We ran LDA on Pb3MgSe4 (R-3m) and found that its electron effective mass is 0.21 electron masses.

We ran v2-sregTM on ScGe2NbO8 (I-4m2) and found that its electron effective mass is 1.74 electron masses.

When CsNa2BiF6 (R3) is calculated with PBEsol, the electron effective mass is 0.90 electron masses.

When Hf2N2S (I4/mmm) is calculated with WC (remark: doubtful), the electron effective mass is 0.31 electron masses.

We ran r2SCAN on ScAgSe2 (P-421m) (remark: doubtful) and found that its electron effective mass is 1.01 electron masses.

We ran r2SCAN+rVV10 on SrGa2H6 (R3m) and found that its electron effective mass is 0.58 electron masses.

We ran PBEsol on Y2ScAlO6 (R-3) (remark: doubtful: two programs disagree under PBEsol) and found that its electron effective mass is 0.84 electron masses.

We ran PBEsol on Li2YInSeS3 (Pm) and found that its electron effective mass is 0.41 electron masses.

We ran mBEEF on Sn3GeS6Se2 (P3m1) and found that its electron effective mass is 0.47 electron masses.

When strontium nitride fluoride (Sr2NF) (Fd-3m) is calculated with PBEsol, the electron effective mass is 0.34 electron masses.

We ran PBEsol on Cu3VS2Te2 (Cmm2) and found that its electron effective mass is 1.29 electron masses.

When SrPb3O4 (I4mm) is calculated with HSE06, the electron effective mass is 0.41 electron masses.

We ran PBEsol on Na3Au3H4F2 (Cm) and found that its electron effective mass is 0.39 electron masses.

When CaLa2ZrO6 (R3) is calculated with EV93 (remark: doubtful), the electron effective mass is 6.36 electron masses.

When SnHgSe2 (P6_3mc) is calculated with rVV10 (remark: doubtful), the electron effective mass is 0.37 electron masses.

When NaPbIrH6 (P3m1) is calculated with MN15-L, the electron effective mass is 0.72 electron masses.